Calculated properties

Crystal, Case, Functional, Remark, Result
Ru(0001) with 6.0×10¹⁴ Cl/cm² on its terrace, "etch step *RuOCl + *Cl → RuOCl2(g) (the Ru is an adatom, and takes Cl from the terrace), A = 1.01 nm² per surface cell", r²SCAN+rVV10, the saddle may be that of another motion, QTAIM charge of the reacting Cl atom in the transition state -0.48 e
Pca2_1 Hf0.5Zr0.5O2 (111) slab in vacuum (5 cation layers), "polarization along the c axis, alternating Hf/Zr layers, coverage of 3 H2O per 45 Å² on each surface", PBEsol on r²SCAN+rVV10 geometries, the same calculation in r2SCAN+rVV10 missed its lab check; includes the effect of the field from its faces' net charge, E_ads per H2O on the clean slab (negative if exothermic) -1.272 eV